Ti-Nb-Ga compound Ti5NbGa4 (space group P4/mmm, No. 123) by DFT-r2SCAN => density of states at the Fermi level 0.56 per eV per atom
Y8As3NSe4 (space group R-3m, No. 166) by DFT-r2SCAN => density of states at the Fermi level 0.34 per eV per atom